{"compound": "tetragonal O3 Sn1 Sr1", "space_group": "P4/mbm, #127", "system": "-2.25% biaxial strain in the (001) plane, other dimensions held", "experiment": "unstrained O3 Sn1 Sr1 (Pnma): band gap 3.93 eV", "method": "PBE", "computed bandgap energy [eV]": 1.86}